DFT results

CH3CO* → CH3C* + O* on Mo(111) by RPBE//rev-vdW-DF2 (remark: not checked against measurements) => energy change of the surface reaction, each species adsorbed on its own -0.96 eV
conversion of adsorbed RhH(PF3)2 and adsorbed hydrogen into adsorbed Rh(PF3)2 and adsorbed H2 on Rh(111) by rev-vdW-DF2 (remark: this method puts whole depositions too far uphill; a bond is so stretched that an adsorbate may be little more than its pieces; a ligand is bound by another atom than usual) => energy change of the surface reaction, each species adsorbed on its own 0.63 eV
SiOCH, modeled as methylated amorphous SiO2 with 2.8 Si-CH3 and 1.4 OH per nm², reaction O-H* + Hf(MeCp)2Me2 → O-Hf(MeCp)Me2* + MeCpH (Hf(MeCp)2Me2 = dimethylbis(methylcyclopentadienyl)hafnium), simulation cell cross-section 1.45 nm² by optB88-vdW//r2SCAN+rVV10 (remark: not checked against measurements; one patch of a glass that a learned potential made; the slab may have a lower form) => reaction energy with the products still adsorbed, referenced to the separated reactants -1.35 eV, overall reaction energy, separated reactants to separated products -0.71 eV, gaseous product desorption energy 0.64 eV
amorphous Al2O3 with 7.2 OH per nm², reaction C3H7Cl2Si* + H2 → C3H8Cl2Si + H* at a full inhibitor layer of trichloro(propyl)silane (bound by Si(nPr)Cl3 + H* → SiC3H7Cl2* + HCl; 2.7 per nm²), 1.11 nm² cell by HSE06-D3(BJ)//r2SCAN+rVV10 (remark: r2SCAN+rVV10 missed its lab check on layers' densities and losses; one patch of a glass that a learned potential made; other bonds change too; the slab has a lower form) => reaction energy with the products still adsorbed, referenced to the separated reactants 1.19 eV, overall reaction energy, separated reactants to separated products 2.21 eV, gaseous product desorption energy 1.01 eV
reaction Ru(CH3C(O)CHC(CH2)O)(acac)(CO)2* → Ru(acac)(CO)2* + CH3C(O)CHC(CH2)O* on Ru(10-15), acac: acetylacetonate by RPBE//rev-vdW-DF2 (remark: this method puts whole depositions too far uphill) => energy change of the surface reaction, each species adsorbed on its own -1.52 eV
surface reaction Rh(CH3CH(CH2)CH3)(PF3)2(ads) → Rh(PF3)2(ads) + CH3CH(CH2)CH3(ads) on RhAl(110) with mixed Al/Rh termination by RPBE//rev-vdW-DF2 (remark: this method puts whole depositions too far uphill) => energy change of the surface reaction, each species adsorbed on its own -0.68 eV
a-Al2SiO5, reaction Si-O + HF → Si-F + H-O of one molecule with one Si-O bond, one site selected for a low-lying product, d(Si–O) = 1.61 Å, ∠Si–O–Al = 155°, attacked Si with 4 O neighbors, leaving O with 1 Si and 1 Al by PBE0-D3(BJ) on r2SCAN+rVV10 geometries (remark: the same calculation in r2SCAN+rVV10 missed its lab check on reaction energies; a learned potential made the glass; other bonds change too; the search is unsure in glasses with a metal; the molecule splits at another bond first) => product-state energy with the free molecule plus empty glass as the zero of energy (negative = more stable) -1.00 eV
the reaction Al(C2H5)3* + TiCpCl3* → Al(C2H5)3Cl* + TiCpCl2* on Al-terminated γ-TiAl(110) by rev-vdW-DF2 (remark: this method puts whole depositions too far uphill) => energy change of the surface reaction, each species adsorbed on its own -0.84 eV
a-Ta2O5 slab with 4.7 surface OH per nm², reaction O-H* + Ru(PhEt)(Et-chd) → O-Ru(PhEt)(Et-chd·H)* (Ru(PhEt)(Et-chd) = (1-ethyl-1,4-cyclohexadiene)(ethylbenzene)ruthenium), simulation cell cross-section 1.27 nm² by rev-vdW-DF2//r2SCAN+rVV10 (remark: not checked against measurements; a structure isn't fully relaxed; one patch of a glass that a learned potential made; the path runs on past a lower product; the slab has a lower form) => reaction energy with the products still adsorbed, referenced to the separated reactants -0.71 eV
the reaction Al(iPr-amd)(CH3)* → Al(CH3)* + iPr-amd* on Cu(111), iPr-amd: N,N'-diisopropylacetamidinate by rev-vdW-DF2 (remark: this method puts whole depositions too far uphill) => energy change of the surface reaction, each species adsorbed on its own 1.07 eV
splitting of surface-bound AlH3(N(CH3)3) into surface-bound AlH3 and N(CH3)3 fragments on the Al-terminated (110) face of Al3Ti by rev-vdW-DF2 (remark: this method puts whole depositions too far uphill) => energy change of the surface reaction, each species adsorbed on its own -0.12 eV
amorphous MoO3 with 4.1 OH/nm² (model of the native oxide on Mo), reaction O-[C3H9Si]* + MoO2Cl2 → O-MoOCl2(O[C3H9Si])* at a full inhibitor layer of (dimethylamino)trimethylsilane (bound by SiMe3(NMe2) + H* → SiC3H9* + C2H7N; 2.7 per nm²), simulation cell cross-section 1.46 nm² by optB88-vdW//r2SCAN+rVV10 (remark: not checked against measurements; one patch of a glass that a learned potential made) => reaction energy with the products still adsorbed, referenced to the separated reactants -0.36 eV
the reaction CH2NH* → CH2* + NH* on Si-terminated NiSi2(111) by RPBE//rev-vdW-DF2 (remark: not checked against measurements) => energy change of the surface reaction, each species adsorbed on its own 0.59 eV
the reaction SiIN(CH3)2* → SiN(CH3)2* + I* on Si-terminated hexagonal MoSi2(10-11) by RPBE//rev-vdW-DF2 (remark: not checked against measurements; the surface itself rearranges) => energy change of the surface reaction, each species adsorbed on its own -0.62 eV
C2H4* → 2 CH2* on the Si-terminated IrSi(011) surface (b < a < c) by RPBE//rev-vdW-DF2 (remark: not checked against measurements) => energy change of the surface reaction, each species adsorbed on its own 0.37 eV
Cu2O(100) with 5.6 bridging OH per nm² (a model of copper's native oxide), reaction C6H11* + H2 → C6H12 + H* at a full inhibitor layer of 3-hexyne (bound by hexyne + H* → C6H11*; 2.8 per nm²), 1.43 nm² cell by HSE06-D3(BJ)//r2SCAN+rVV10 (remark: r2SCAN+rVV10 missed its lab check on layers' densities and losses; the gaseous product is hardly bound there) => reaction energy with the products still adsorbed, referenced to the separated reactants 1.37 eV
Br loss from TiBr3* to give TiBr2* and Br* on Si-terminated C49-TiSi2(021) (a axis shortest, b axis longest) by r2SCAN+rVV10//rev-vdW-DF2 (remark: this method puts whole depositions too far uphill; the surface itself rearranges) => energy change of the surface reaction, each species adsorbed on its own -0.24 eV
Si(111) terminated with one F per outermost Si atom, etch step (*Si)3SiF + Cl(g) → (*Si)2SiClF + *Si• (Cl• breaking the Si-Si back bond), 1.15 nm^2 surface supercell by HSE06-D3(BJ)//r2SCAN+rVV10 (remark: not checked against measurements; without the halogen atom's spin-orbit coupling) => reaction energy from the separated reactants to the product -1.46 eV, reaction energy ΔE = E(product) − E(separated reactants), most favorable site found -1.55 eV
CH3NCH2* → CH2NCH2* + H* on N/Ti-terminated TiN(100) by r2SCAN+rVV10//rev-vdW-DF2 (remark: not checked against measurements) => energy change of the surface reaction, each species adsorbed on its own 0.63 eV
reaction between AlH3 and Co(tmeda)Cl2 giving AlH3Cl and Co(tmeda)Cl on the Al/Co-terminated (110) facet of CoAl (all species adsorbed), tmeda: tetramethylethylenediamine by optB88-vdW//rev-vdW-DF2 (remark: this method puts whole depositions too far uphill) => energy change of the surface reaction, each species adsorbed on its own -0.84 eV
conversion of adsorbed CHCHCHCHCHO and adsorbed oxygen into adsorbed CHCHCHCHCO and adsorbed OH on Co(0001) by optB88-vdW//rev-vdW-DF2 (remark: not checked against measurements) => energy change of the surface reaction, each species adsorbed on its own 0.11 eV
surface reaction MoO(NH3)Cl3(ads) → MoOCl3(ads) + NH3(ads) on Mo/N-terminated β-Mo2N(001) by RPBE//rev-vdW-DF2 (remark: this method puts whole depositions too far uphill; the program warned about an electronic state) => energy change of the surface reaction, each species adsorbed on its own -0.03 eV
clean Si(001)-2×1, reaction GeCl2(g) → GeCl2* (addition to dangling bonds; the Ge atom bridges the two sites) at the two atoms of one dimer (bare Ge and bare Ge), 2.36 nm² cell by rev-vdW-DF2//r2SCAN+rVV10 (remark: not checked against measurements) => reaction energy relative to the separated reactants -0.93 eV
amorphous Si3N4 with 4.3×10¹⁴ cm⁻² NH2 and 4.3×10¹⁴ cm⁻² NH, reaction [C2H3O2]* + Ru(chd)(CO)3 → [C2H3O2]Ru(chd)(CO)2* + CO (Ru(chd)(CO)3 = tricarbonyl(1,3-cyclohexadiene)ruthenium) at a full inhibitor layer of acetic acid (bound by AcOH + NH2* → C2H3O2* + NH3; 4.3 per nm²), less one molecule per cell,, simulation cell cross-section 1.16 nm² by r2SCAN+rVV10 (remark: not checked against measurements; its edge-sharing tetrahedra may be unusually reactive; one patch of a glass that a learned potential made; the slab has a lower form) => reaction energy with the products still adsorbed, referenced to the separated reactants 0.71 eV
the reaction Ru(acac)2(CO)2* → Ru(acac)(CO)2* + acac* on Ru/Si-terminated CsCl-type RuSi(110), acac: acetylacetonate by r2SCAN+rVV10//rev-vdW-DF2 (remark: this method puts whole depositions too far uphill) => energy change of the surface reaction, each species adsorbed on its own -1.69 eV
Ta(NH3)Br* decomposition to TaBr* and NH3* over the N-terminated (10-11) facet of epsilon-TaN by RPBE//rev-vdW-DF2 (remark: this method puts whole depositions too far uphill) => energy change of the surface reaction, each species adsorbed on its own -0.40 eV
the reaction SiClF2* → SiClF* + F* on Si-terminated TaSi2(10-12) by rev-vdW-DF2 (remark: not checked against measurements) => energy change of the surface reaction, each species adsorbed on its own 0.35 eV
reaction Ir(CH2CHCHCH2)(Cp)* + O* → Ir(CH2CHCCH2)(Cp)* + OH* on Ir(111) by RPBE//rev-vdW-DF2 (remark: this method puts whole depositions too far uphill) => energy change of the surface reaction, each species adsorbed on its own -2.01 eV
reaction of adsorbed cyclopentadienyl to give adsorbed CHCHCHCHCH on the (110) surface of tungsten by RPBE//rev-vdW-DF2 (remark: not checked against measurements) => energy change of the surface reaction, each species adsorbed on its own -0.61 eV
decomposition of surface-bound SiH2N(CH3)2 to surface-bound N(CH3)2 and SiH2 on silicon-terminated CoSi2(111) by optB88-vdW//rev-vdW-DF2 (remark: not checked against measurements) => energy change of the surface reaction, each species adsorbed on its own 0.35 eV
decomposition of adsorbed WCl5 to adsorbed WCl4 and adsorbed Cl on silicon-terminated tetragonal WSi2(112) with 14.5 extra silicon atoms preadsorbed per square nanometer, cell cross-section 1.24 nm^2 by RPBE//rev-vdW-DF2 (remark: this method puts whole depositions too far uphill; the surface itself rearranges; an adsorbed state may be short-lived; the search may have missed a lower arrangement of the layer) => energy change of the surface reaction, each species adsorbed on its own -1.15 eV
m-ZrO2(-111) (clean), reaction Hf(NEtMe)4 → Hf(NEtMe)3* + NEtMe* (dissociative adsorption), periodic surface cell, 1.33 nm² by RPBE//r2SCAN+rVV10 (remark: not checked against measurements) => reaction energy relative to the separated reactants 1.14 eV, E_rxn at the most stable site found (product vs. separated reactants) 0.22 eV